Simulation summary

a single Co adatom on Cu(111) with Mo in a quarter of its top layer
functional: RPBE
remark: the same calculation in r2SCAN+rVV10 missed its lab check on metal adatoms; functionals disagree on its spin; the added element's arrangement is assumed
Ead, free-atom reference (negative for exothermic adsorption): -3.090 eV